r2SCAN gives Ni3Bi4 in No. 12 (remark: metallic, and in good metals electrons carry most of the heat) a K/μ of 2.18, a longitudinal wave speed c_L of 3.30 km s⁻¹, a shear sound velocity of 1.76 km s⁻¹, a mean sound speed of 1.97 km s⁻¹, a Debye temperature (Θ_D) of 211 K and a minimal lattice thermal conductivity (k_min) of 0.49 W/m·K.

r2SCAN gives Li8CdTl3 in No. 8 a Bader volume averaged over Li sites of 4.1 Å³, a Bader volume averaged over Cd sites of 44.9 Å³ and a Bader volume averaged over Tl sites of 49.1 Å³.

r²SCAN+rVV10 predicts that Cs3Pr2TbTe6 in No. 12 has a Bader volume averaged over Cs sites of 40.4 Å³, a Bader volume averaged over Pr sites of 22.5 Å³, a Bader volume averaged over Tb sites of 18.8 Å³ and a Bader volume averaged over Te sites of 50.7 Å³.

r2SCAN gives BiCoS in No. 198 a main component V_zz of the EFG tensor at Bi of 104 ×10²¹ V/m², a Bi quadrupolar asymmetry parameter η_Q of 0.00, an abs(C_Q) for Bi of 1059 MHz, a frequency of the uppermost Bi NQR line of 176 MHz, a main component V_zz of the EFG tensor at Co of -1.65 ×10²¹ V/m² and a Co quadrupolar asymmetry parameter η_Q of 0.00.